r²SCAN gives tetragonal ScAl$_{4}$As$_{5}$ [I-4] an effective mass of electrons of 0.60 m_e. PBEsol predicts that tetragonal CsSnCl$_{3}$ [I4/mcm] (constrained to the CsSnBr$_{3}$ lattice) (remark: without LO-TO splitting) has a highest optical phonon frequency at Γ of 201 1/cm. HSE06 gives trigonal Hg$_{2}$Zn$_{4}$S$_{3}$Se$_{3}$ [P3m1] (uniaxially strained by +2% along [0001], zero transverse strain) a lowest ω$_{opt}$(Γ) (< 0 if imaginary) of 24.41 1/cm. PBEsol predicts that monoclinic Cs$_{2}$TlInTe$_{2}$ [Pm] has an average volume per atom of 43.4 Å3/atom. HSE06 predicts that CaCu2Al3 [P6/mmm] (remark: doubtful: it includes the strain energy of another functional's geometry) has an enthalpy of formation of -0.33 eV atom⁻¹. BEEF-vdW gives tetragonal HfMo$_{3}$N$_{4}$ [I4/mmm] an enthalpy of formation of -0.42 eV atom⁻¹. r²SCAN predicts that Cu2ZnICl3 [Cm] has a mean separation ⟨d⟩ between iodine and its 3 closest neighbors of 2.568 Å and a mean separation ⟨d⟩ between chlorine and its 3 closest neighbors of 2.330 Å. optB88-vdW gives trigonal Mg$_{2}$Pd$_{3}$Ga [P-3m1] an enthalpy of formation of -0.73 eV atom⁻¹. r2SCAN+rVV10 predicts that Rh2In3 [P-3m1] (at 16 GPa) has a density of electronic states g(E) within roughly 0.2 eV on either side of the Fermi level of 0.548 states/eV per atom. MS-B86bl gives tetragonal CdHfN$_{2}$ [I-42d] an effective mass of electrons of 0.47 m_e. PBE0 predicts that K2TeCl4 [I4/mmm] (remark: without LO-TO splitting) has a highest optical phonon frequency at Γ of 265 1/cm. r²SCAN predicts that rhombohedral Ga$_{2}$NP [R3m] (uniaxial strain ε = +1% along [1-100]) has a theoretical VBM–CBM gap of 0.00 eV. PET-OMat-S (machine-learned potential) predicts that trigonal VCr$_{2}$Rh$_{9}$ [P-3m1] has an elastic stiffness constant C$_{44}$ of 130.0 GPa, a Poisson's ratio (Voigt–Reuss–Hill average) of 0.233, an aggregate compressional wave velocity V$_{P}$ of 6.193 km s⁻¹, a polycrystalline shear wave velocity of 3.653 km s⁻¹ and a Debye temperature from elastic constants of 504.4 K. rev-vdW-DF2 gives orthorhombic AuSnSb$_{2}$ [Cmmm] (at a pressure of 1 GPa) (remark: without LO-TO splitting) a highest optical phonon frequency at Γ of 136 1/cm. MACE-MPA-0 (machine-learned potential) predicts that TiTaWPt [P4mm] has an elastic stiffness constant C$_{44}$ of 80.95 GPa, a Poisson's ratio (Voigt–Reuss–Hill average) of 0.331, an aggregate compressional wave velocity V$_{P}$ of 4.599 km s⁻¹, a polycrystalline shear wave velocity of 2.310 km s⁻¹ and a Debye temperature from elastic constants of 303.4 K. r²SCAN gives monoclinic Zr$_{4}$CO$_{3}$ [P2/m] an electrical resistivity at 300 K of 35.9 μΩ·cm.